Task: estimate the HSE06 result for a substitutional Pt atom (Pt_{Si}) in diamond cubic Si (charge -1, spin 1/2, about C1 symmetry, nucleus: Si with 1 Pt at 2.31 Å and 3 Si at 2.31 to 2.41 Å, 2.31 Å from the atom with the most spin) (remark: not the lowest state that a search found; the ground state is unsure; rough, as it's sensitive to the k-mesh; the isotropic part lacks core polarization).
Answer: smallest-magnitude principal value of the ²⁹Si hyperfine tensor 30.4 MHz, ²⁹Si hyperfine parameter A2 (principal values ordered by magnitude) 30.6 MHz and ²⁹Si HF tensor principal value Aii (largest in magnitude) 37.1 MHz